Calculations on SnMgK2Te4 (I-42m, #121) with PET-OMAD-S (machine-learned potential) yield a ΔEf of -0.7 eV atom⁻¹.

With DFT-PBEsol, we obtain for In4GaP4Bi (Imm2, #44) a ΔEf of -0.1 eV atom⁻¹.

Calculations on Mg2Zn3Te5 (I-4m2) with optB86b-vdW (remark: doubtful: it includes the strain energy of another functional's geometry) yield a ΔEf of -0.6 eV atom⁻¹.

With PET-MAD-S 1.6 (machine-learned potential), we obtain for BaSrCdBr6 (Imm2) a ΔEf of -2.0 eV atom⁻¹.

Calculations on Nb2GaCrO8 (C2/m, #12) with DFT-r2SCAN yield a ΔEf of -2.5 eV atom⁻¹.

Calculations on Nb5TaN6 (P-6, #174) with OFR2 yield a ΔEf of -1.4 eV atom⁻¹.

Calculations on AlKS2 (C2/c, #15) with PET-OMAD-S (machine-learned potential) yield a ΔEf of -1.3 eV atom⁻¹.

With DFT-HSE06, we obtain for Al7Pt (Fm-3m, #225) (remark: doubtful: it includes the strain energy of another functional's geometry) a ΔEf of -0.3 eV atom⁻¹.